[DFT-r2SCAN] Sr2LaNbO6 [P21/c, no. 14], (1 1 2) surface plane: surface energy σ = 0.92 J/m^2
[DFT-r2SCAN] Mn2Ga5 [P4/mbm, no. 127], (3 1 0) surface plane: surface energy σ = 0.99 J/m^2
[DFT-r2SCAN] Li2SrAg2 [I4/mmm, no. 139], (1 1 0) surface plane: surface energy σ = 0.61 J/m^2
[r2SCAN+U] Cu2O3 (dicopper trioxide) [R-3c, no. 167], (01-12) surface plane: surface energy σ = 1.09 J/m^2